Calculated properties

r2SCAN predicts that CaCuO<sub>2</sub> (calcium copper oxide) [No. 123] (-0.75% strain applied along the [110] axis) has an electronic density of states near the Fermi level (within about 0.2 eV) of 0.171 states/eV per atom, an average v<sub>F</sub> of 6.859 10⁵ m/s, a strain energy of 0.686 meV atom⁻¹ and a uniaxial stress σ (positive in tension) of -2.537 GPa. r2SCAN predicts that A15 V<sub>3</sub>Pt [No. 223] (-0.75% strain applied along the [110] axis) has an electronic density of states near the Fermi level (within about 0.2 eV) of 1.365 states/eV per atom, a strain energy of 0.593 meV atom⁻¹ and a uniaxial stress σ (positive in tension) of -1.983 GPa. r2SCAN+SOC predicts that Zr<sub>3</sub>InB<sub>4</sub> (zirconium indium boride) [No. 47] has an electronic density of states near the Fermi level (within about 0.2 eV) of 0.305 states/eV per atom. r2SCAN+SOC gives PtCu2In [I-4m2] an electronic density of states near the Fermi level (within about 0.2 eV) of 0.318 states/eV per atom and an average v<sub>F</sub> of 8.583 10⁵ m/s.